Simulation summary

At the r2SCAN+rVV10 level, the reaction Se-Se + H2O → Se-OH + H-Se of one molecule with one Se-Se bond in As2Se3 in the amorphous state (at one 2.36 Å bond picked for a low transition state, with the attacked Se bonded to 1 Se and 1 As, and the leaving Se to 1 Se and 1 As at an angle of 99° to the bond, at the transition state) (remark: a learned potential made the glass; a higher saddle may lie on the way) shows an imaginary frequency ωi of the unstable mode in an otherwise rigid glass of 297 cm-1, a Se–Se distance between the attacked center and the leaving atom of 3.86 Å, a r(Se_attacked–O_molecule) of 1.92 Å, an internuclear distance r from the transferred H to the O of the attacking molecule of 1.38 Å and a d(Se_leaving–H_transferred) of 1.62 Å.
At the r2SCAN+rVV10 level, the reaction Zr-O + HBr → Zr-Br + H-O of one molecule with one Zr-O bond in amorphous Zr2Al2O7 (at one 2.19 Å bond picked as typical, with the attacked Zr bonded to 7 O, and the leaving O to 1 Al and 3 Zr at angles of 101°, 105° and 114° to the bond, at the transition state) (remark: a learned potential made the glass; other bonds change too; the highest of 2 saddles; the attacked bond doesn't fully break) shows an imaginary frequency ωi of the unstable mode in an otherwise rigid glass of 609 cm-1, a distance between the attacked Zr and the leaving O of 2.16 Å, a r(Zr_attacked–Br_molecule) of 2.90 Å, an internuclear distance r from the transferred H to the Br of the attacking molecule of 1.49 Å and a d(O_leaving–H_transferred) of 2.41 Å.
According to r2SCAN+rVV10, the reaction Si-O + HBr → Si-Br + H-O of one molecule with one Si-O bond in amorphous SiOₓ with x = 1.75 (modelled as Si40O70) (at one 1.64 Å bond picked for a low product, with the attacked Si bonded to 4 O, and the leaving O to 2 Si at an angle of 128° to the bond, at the transition state) (remark: the glass is a bond-switching model; other bonds change too; a higher saddle may lie on the way) has an imaginary frequency ωi of the unstable mode in an otherwise rigid glass of 607 cm-1, a distance between the attacked Si and the leaving O of 1.90 Å, a r(Si_attacked–Br_molecule) of 2.30 Å, an internuclear distance r from the transferred H to the Br of the attacking molecule of 3.75 Å and a d(O_leaving–H_transferred) of 1.46 Å.
At the r2SCAN+rVV10 level, the reaction Hf-O + HBr → Hf-Br + H-O of one molecule with one Hf-O bond in HfSiO4 in the amorphous state (at one 1.99 Å bond picked for a low transition state, with the attacked Hf bonded to 5 O, and the leaving O to 1 Si and 1 Hf at an angle of 109° to the bond, at the transition state) (remark: a learned potential made the glass; the attacked bond doesn't fully break) shows an imaginary frequency ωi of the unstable mode in an otherwise rigid glass of 175 cm-1, a distance between the attacked Hf and the leaving O of 2.07 Å, a r(Hf_attacked–Br_molecule) of 3.09 Å, an internuclear distance r from the transferred H to the Br of the attacking molecule of 1.55 Å and a d(O_leaving–H_transferred) of 1.44 Å.